DFT results

Q: What does HSE give for a (10-10)-oriented slab of Mn2Ge (around 14 angstroms thick, outermost manganese swapped out for nickel)?
A: The calculated E_gap is 0.00 eV.

Task: estimate the HSE03 result for an Ag3PdSc4(110) slab (space group P4/mmm, #123) (7.1 Å slab).
Answer: calculated E_gap 0.00 eV

In experiments on TaNO (P21/c), the band gap is 2.5 eV (approximate value).
Q: What does HSE give for δ-TaNO?
A: The calculated E_gap is 2.60 eV.

In experiments on IrTi (phase not stated), the band gap is 0 eV (a metal, no gap).
Q: What does GGA-PBEsol give for IrTi (space group P4/mmm, #123)?
A: The calculated E_gap is 0.00 eV.